crystal & space group & system & method & result \\
\hline
GaN$_8$Ti$_7$ & Fm$\bar{3}$m & - & DFT-r2SCAN & density 5.65 g cm⁻³; formation energy ΔE$_{cp}$ relative to the most competing phases 128 meV per atom; cohesive energy 6.27 eV/atom; N(E$_F$) 0.45 per eV per atom \\
Ta$_6$TiW$_5$ & Immm & - & DFT-r2SCAN & formation enthalpy -0.08 eV/atom \\
Fe$_3$Mn$_{13}$ & Amm2 & - & DFT-r2SCAN & volume per atom 13.5 Å3/atom \\
N$_3$V$_{32}$ & P2/m & (101) facet & DFT-r2SCAN & specific surface energy 2.85 J/m^2 \\
Nb3C2 & R-3m & (01-18) surface & DFT-r2SCAN & specific surface energy 2.34 J/m^2 \\
MgAgAs-type BiPrPt & - & (100) facet & r2SCAN+rVV10 & specific surface energy 1.21 J/m^2 \\
Al$_4$Ga$_{11}$InP$_{16}$ & I$\bar{4}$2m & - & r2SCANh & computed band gap E$_g$ 2.34 eV \\
Cu$_9$La$_3$Pd$_2$ & Immm & element: Pd & r2SCAN, initial state alone & average palladium 3d5/2 XPS binding energy (initial-state estimate) 335.66 eV; maximum Pd 3d5/2 BE difference between sites (initial-state estimate) 0.00 eV \\